tetragonal GaAg3Sr (100) (space group #107), 9.4 Å film; MS-B86bl (remark: doubtful); density of states within about 0.2 eV of the Fermi level: 0.365 states/eV per atom